First-principles data

tetragonal Al<sub>5</sub>Co<sub>2</sub>Hf in I4/mmm, #139 by HSE06 hybrid DFT (remark: doubtful: it includes the strain energy of another functional's geometry) => formation enthalpy -0.44 eV atom⁻¹
orthorhombic Ni<sub>4</sub>ZrSc<sub>2</sub>Si<sub>4</sub> in Immm, #71 by r2SCAN meta-GGA => formation enthalpy -0.89 eV atom⁻¹
cubic Hg<sub>4</sub>Po<sub>3</sub>Te in Pm-3m, #221 by r2SCAN meta-GGA => formation enthalpy 0.00 eV atom⁻¹
cubic Zn<sub>2</sub>Ta<sub>3</sub>N in P4<sub>1</sub>32, #213 by r2SCAN+D3(BJ) => formation enthalpy -0.64 eV atom⁻¹
orthorhombic Ru<sub>5</sub>Sc<sub>6</sub>Ge in Immm, #71 by HSE06 hybrid DFT (remark: doubtful: it includes the strain energy of another functional's geometry) => formation enthalpy -0.79 eV atom⁻¹
Hf2Zr2Ni3As8 in P-4m2 by HSE06 hybrid DFT => formation enthalpy -0.84 eV atom⁻¹
Heusler InCu<sub>2</sub>Zr by SG4 (remark: doubtful: it includes the strain energy of another functional's geometry) => formation enthalpy -0.27 eV atom⁻¹
hexagonal ordered W<sub>0.8</sub>Mo<sub>0.2</sub>C in P-6m2, #187 by vdW-DF2 (remark: doubtful: it includes the strain energy of another functional's geometry) => formation enthalpy -0.07 eV atom⁻¹